Computed values

With PET-OMat-S (machine-learned potential), we obtain for RhAgPtNiAl4 in Pmmm an isotropic shear modulus μ (Hill approximation) of 44.93 GPa, an aggregate Young's modulus Y (VRH) of 122.7 GPa, an isotropic Poisson ratio (VRH) of 0.365, an aggregate compressional wave velocity VP of 5.016 km/s, a polycrystalline transverse sound velocity of 2.313 km/s and an elastic-constant Debye temperature TD of 320.8 K.